Calculated properties

Mg2HfIn in #12 by DFT (r2SCAN) -> volume 21.0 A^3/atom
SrZnSi in #194 by DFT (PBEsol) -> volume 23.1 A^3/atom
Nb6IrPd in #139 by hybrid DFT (HSE06) -> volume 16.9 A^3/atom
ordered Si0.5Ge0.5 in #164 by WC -> volume 21.4 A^3/atom
Sr4AgAu3Bi4 in #8 by DFT (r2SCAN) -> volume 30.0 A^3/atom
Pd3InSnSe2 in #166 by PET-OMat-S (machine-learned potential) -> volume 20.6 A^3/atom
SbS in #164 by HSE06+D3(BJ) -> volume 23.9 A^3/atom
CsPbInCl6 in #149, uniaxial [11-20] strain of -2.4% by MS1 -> volume 37.9 A^3/atom